DFT results

DFT-r2SCAN gives bcc Mo symmetric tilt Σ9 (221)/[1-10] GB with O solute (solute concentration at the boundary of 1 atom/0.89 nm²) (remark: not checked against measurements) an interstitial-solute surface segregation energy, bulk Mo reference, as-cleaved solute position (negative for favorable segregation) of -3.80 eV.